DFT results

When Ag2Ni2AsP (P4mm) is calculated with PBEsol, the energy of formation is -0.12 eV per atom.
We ran HSE06 on LiCO3 (R-3c, No. 167) and found that its calculated band gap is 0.00 eV.